First-principles data

1. SiHF2* → SiHF* + F* on the Si-terminated NbSi2(10-12) surface: r2SCAN+rVV10//rev-vdW-DF2 (remark: the same calculation in rev-vdW-DF2 missed its lab check) ETS − EIS, with the adsorbed reactant as initial state 0.38 eV
2. OH-covered Cu2O(100) (5.6 bridging OH per nm²), a model for native Cu oxide, reaction [C5H7O2]* + MoCl5 → Cl* + [C5H7O2]MoCl4* at a full inhibitor layer of acetylacetone (enol) (bound by Hacac + OH* → C5H7O2* + H2O; 2.8 per nm²), less one molecule per cell,, 1.43 nm² cell, gas at 10 Pa: transition-state theory on r2SCAN+rVV10 (remark: not checked against measurements; its electronic state is in doubt; with estimated vibrations) log10 A (s⁻¹), reaction from the adsorbed state, 400 °C 13.2, log10[k(400 °C)/s⁻¹] for the adsorbed precursor state reacting 1.4
3. freestanding (001)-oriented tetragonal HfO2 (P42/nmc) thin film with a thickness of 6 cation layers, indexed on a 3.6 × 3.6 × 5.2 Å cell, with 3 H2O taken up on each face per 25 Å² cell: r2SCAN+rVV10 (remark: this method missed its lab check; the film left that phase as it relaxed, and what it became depends on the search) ΔE per adsorbed H2O with respect to the clean film (negative when adsorption is favored) -1.349 eV
4. clean InP(110) with adsorbed MoO2Cl2, coverage 0.68 per nm², intact: HSE06-D3//r2SCAN+rVV10 (remark: the same calculation in r2SCAN+rVV10 missed its lab check) Ead (negative values indicate attraction to the surface) -1.76 eV
5. gaseous Ta(N(CH3)2)5: PBE0-D3(BJ) molecular dipole 0.73 D, HOMO energy -5.48 eV, calculated H-L gap 5.19 eV, ZPVE 1076.7 kJ/mol, standard entropy S° at 298 K 671 J/(mol K)
6. F-doped amorphous In-Ga-O (one F_O, In:Ga = 1:2), at an O site originally bonded to Ga at 1.78 Å, In at 2.05 Å, In at 2.12 Å: HSE06 (remark: a learned potential made the glass; not checked against measurements; one site in one model; includes a lasting rearrangement of the glass) charge-state transition level (1+/1-) under the CBM -0.27 eV
7. Si0.5Ge0.5(100)-(2×1), with one H on each dimer atom, then modified (H replaced by F: 3.3 per nm²), recoil ejection of F from the surface, kick along the outward normal to the F atom, which has 1 F-Si bond to the surface and is outermost, 1.22 nm² cell at 0 K: r²SCAN F–Si bond length to the surface before the recoil 1.62 Å, Bader charge on the kicked F atom before the kick -0.86 e
8. reaction TaH2Cp2* → TaHCp2* + H* on Si-terminated TaSi2(10-12): harmonic transition-state theory on rev-vdW-DF2 (remark: this method missed its lab check on barriers; the barrier may be too low, as DFT didn't follow the whole path; the barrier may be far too high, as the path may not begin at the reactant's lowest pose) log10 of the forward rate constant in s⁻¹ at 200 °C 4.8, log10 of the forward rate constant in s⁻¹ at 300 °C 6.3, log10 of the forward rate constant in s⁻¹ at 400 °C 7.4, 300 °C reverse rate constant per site at unit coverages, log10(k/s⁻¹) 6.6
9. the gas-phase dissociative electron attachment e⁻ + Hf(NMe2)3(OH) → Hf(NMe2)2(OH) + NMe2⁻: r2SCAN-D4//ωB97X-D3(BJ) (remark: not checked against measurements) thermochemical onset at 0 K 3.42 eV
10. cubic metallic rhodium(132) (space group Fm-3m, No. 225), unreconstructed, vicinal to (111): PBEsol (remark: not checked against measurements) E_vac − EF 4.81 eV; vs experiment: Rh (Fm-3m): work function 4.7 eV
11. rhombohedral aluminium oxide (space group R-3c, No. 167), corundum-type structure, in uniaxial strain normal to (10-10), lateral lattice held: r²SCAN small-strain constrained modulus 502 GPa
12. CCHCHCHCHC/Ru(10-15): optB88-vdW//rev-vdW-DF2 (remark: the same calculation in rev-vdW-DF2 missed its lab check) formation energy referenced to gas-phase CH4 and H2 4.47 eV
13. homogeneous gas reaction in which MoO2F2 and Si2H6 swap ligands to yield MoH(O)2F and SiH3SiH2F: CCSD(T)//ωB97X-D3(BJ) (remark: not checked against measurements; its basis overbinds saddles with such heavy atoms, so the barrier is probably too low) singlet TS enthalpy relative to isolated reactants (T = 298 K) 62.8 kJ/mol
14. amorphous InGaZnO4 generated with a cooling rate of 3 K/ps, O atom (neighbours Ga at 2.04 Å (which has 5 O), In at 2.09 Å (5 O), In at 2.19 Å (6 O), In at 2.32 Å (4 O); 2.78 Å from the defect) at an O vacancy (charge +1; the missing O was bonded to 1 In, 1 Ga and 1 Zn; nearest metals In at 2.0 Å, Zn at 2.0 Å, Ga at 2.6 Å, Ga at 3.2 Å and In at 3.8 Å): r²SCAN (remark: a learned potential made the glass; it may ionize in a larger cell; this form is never the stable one in HSE06) spin-up minus spin-down s-electron count in the atomic PAW sphere 0.006 electrons, p contribution to the atom's net spin in its projector augmented-wave (PAW) sphere 0.028 electrons
15. the reaction Ta(NH)Br* → Ta(HBr)N* on N-terminated ε-TaN(10-11): RPBE//rev-vdW-DF2 (remark: this method puts whole depositions too far uphill) reaction energy E_rxn, non-interacting separate adsorbates 2.49 eV
16. gas-phase reaction Hf(CH3O)3Cp + SiH(NH2)3 → HfH(CH3O)2Cp + Si(NH2)3(OCH3), second reactant: a molecular model of a hydride on nitride; surface modeled: silicon nitride: PW6B95-D3(BJ)//ωB97X-D3(BJ) (remark: not checked against measurements) ΔHr(T = 298 K) 34.5 kJ/mol